Within DFT-r2SCAN, GdErAg₂S₄ (Cmm2) is found to have a hole mass parallel to the c-axis of 0.70 m_0, a hole eff. mass (a direction) of 0.71 m_0 and an effective mass of holes in the b direction of 0.74 m_0.
C₈H₁₄S₄ (P1̄) was studied in r2SCAN+rVV10, where its effective hole mass 10° away from the [11̄0] direction equals 8.7 m_0 and its effective hole mass 18° away from the [110] direction equals 13 m_0.
Within r2SCAN+rVV10, SmTbNBr₃ (C2/m) is found to have an effective mass of holes in the b direction of 0.84 m_0.
Within r2SCAN+rVV10, Tl₃La₂NpSe₆ (C2/m) is found to have an effective mass of holes in the b direction of 7.5 m_0 and a hole eff. mass (6° from a) of 9.2 m_0.
CsCoCrF₆ (C2/m) was studied in r2SCAN+U, where its effective mass of holes in the b direction equals 22 m_0 and its hole eff. mass (14° from a) equals 29 m_0.
Within r2SCAN+rVV10, C₁₄H₁₈Cl₂N₆O₆Pd (P1̄) is found to have a hole effective mass m_h* at 10° from [010] of 11 m_0 and an effective mass of holes at 14° to the bc-plane normal of 29 m_0.
TlGeON (Pca2₁) was studied in r2SCAN+rVV10, where its hole mass parallel to the c-axis equals 1.0 m_0, its hole eff. mass (a direction) equals 3.9 m_0 and its effective mass of holes in the b direction equals 10 m_0.
K₆Br₅Cl (C2/m) was studied in r2SCAN+rVV10, where its effective mass of holes at 4° to the ab-plane normal equals 3.7 m_0 and its hole effective mass perpendicular to that direction equals 3.4 m_0.
Within r2SCAN+rVV10, Re₂O₄Cl₅ (P1) is found to have a valence-band hole effective mass at an angle of 8° to c of 8.4 m_0 and an effective hole mass 8° away from the [11̄0] direction of 26 m_0.
Cu(BF₄)F (C2/c) was studied in DFT-r2SCAN, where its effective mass of holes in the b direction equals 11 m_0 and its hole eff. mass (a direction) equals 14 m_0.
Within r2SCAN+rVV10, Mg₂Te₃ (C2/c) is found to have an effective mass of holes in the b direction of 0.47 m_0, an effective mass of holes at 6° to the bc-plane normal of 0.75 m_0 and a valence-band hole effective mass at an angle of 6° to c of 2.5 m_0.
VP4 (C2/c) was studied in DFT-r2SCAN, where its valence-band hole effective mass at an angle of 5° to c equals 0.50 m_0, its effective mass of holes at 5° to the bc-plane normal equals 1.4 m_0 and its effective mass of holes in the b direction equals 2.1 m_0.
BaCaSiS₄ (P2₁/m) was studied in r2SCAN+rVV10, where its effective mass of holes in the b direction equals 0.51 m_0, its effective hole mass 5° away from the [101] direction equals 2.9 m_0 and its effective hole mass 10° away from the [101̄] direction equals 7.7 m_0.
Within DFT-r2SCAN, AgBi₂Se₃F (P2₁/m) is found to have an effective mass of holes in the b direction of 0.33 m_0, an effective mass of holes at 5° to the bc-plane normal of 0.85 m_0 and a valence-band hole effective mass at an angle of 5° to c of 1.5 m_0.
Within r2SCAN+U, Sr₃HfV₂O₉ (C2) is found to have a hole mass parallel to the c-axis of 3.1 m_0, an effective mass of holes in the b direction of 3.5 m_0 and an effective hole mass m_h along the reciprocal axis a* of 5.2 m_0.
Within DFT-r2SCAN, Lu₂O₂(SO₄) (C2/c) is found to have an effective mass of holes in the b direction of 1.4 m_0 and a hole mass parallel to the c-axis of 2.0 m_0.
TlPuS2 (R-3m) was studied in r2SCAN+rVV10, where its hole effective mass m_h* in the (001) plane equals 0.52 m_0.
Within DFT-r2SCAN, Nb₂Pd₃S₈ (Pbam) is found to have a hole mass parallel to the c-axis of 1.1 m_0, a hole eff. mass (a direction) of 1.1 m_0 and an effective mass of holes in the b direction of 1.9 m_0.
C8H4N2 (Pmn21) was studied in r2SCAN+rVV10, where its effective mass of holes in the b direction equals 1.3 m_0, its hole eff. mass (a direction) equals 10 m_0 and its hole mass parallel to the c-axis equals 13 m_0.
Within DFT-r2SCAN, chalcopyrite AgGaS₂ is found to have a hole effective mass m_h* in the (001) plane of 1.3 m_0 and a hole mass parallel to the c-axis of 0.71 m_0.
Ba₂GaSe₄ (P2₁/c) was studied in r2SCAN+rVV10, where its hole mass parallel to the c-axis equals 0.80 m_0 and its effective mass of holes in the b direction equals 1.7 m_0.
NbP₂Se₆ (P1) was studied in r2SCAN+rVV10, where its effective mass of holes at 22° to the bc-plane normal equals 2.0 m_0, its hole effective mass m_h* at 22° from [010] equals 3.9 m_0 and its effective hole mass 21° away from the [011̄] direction equals 6.5 m_0.
Within r2SCAN+U, CuNiO2 (C2/m) is found to have an effective mass of holes at 14° to the bc-plane normal of 0.94 m_0, a valence-band hole effective mass at an angle of 14° to c of 2.7 m_0 and an effective mass of holes in the b direction of 2.8 m_0.
α-Sm₂S₃ was studied in DFT-r2SCAN, where its hole eff. mass (a direction) equals 0.67 m_0, its hole mass parallel to the c-axis equals 0.83 m_0 and its effective mass of holes in the b direction equals 1.2 m_0.